DFT results

With r2SCAN+rVV10, we obtain for Ba3AuI5 (space group P-6m2) a modulus of elasticity in shear of 10 GPa and an elastic modulus of 27 GPa.

Calculations on Rb2UBr6 (space group P21/c) with HSEsol yield a cell volume per atom of 37.9 Å³/atom.